DFT results

[r²SCAN] RuTa11Si24 [C2]: formation enthalpy = -0.44 eV per atom
[r2SCAN+rVV10] BaZn2O3 [Cmc21]: bulk modulus B = 103 GPa
[r²SCAN] LaMgIn5 [P4/mmm], (112) surface: surface energy = 0.63 J/m2
[r²SCAN] ZrF4 (zirconium(IV) fluoride) [P2_1/c]: formation enthalpy = -4.04 eV per atom; vs measured: ZrF4 (β, monoclinic, C2/c): formation enthalpy = -456.8 kcal/mol (single crystal, 298.15 K)